DFT results

r²SCAN predicts that PdPt$_{6}$Rh (P4/mmm, #123) has a bulk modulus of 248 GPa. r2SCAN+U gives stibivanite (O$_{5}$Sb$_{2}$V) (C2/c, #15) a bulk modulus of 28 GPa. r²SCAN gives In$_{3}$Y$_{8}$Zn (P6$_{3}$mc, #186) a bulk modulus of 56 GPa. r²SCAN gives Sr2RuZn6 (P-3m1) a bulk modulus of 49 GPa.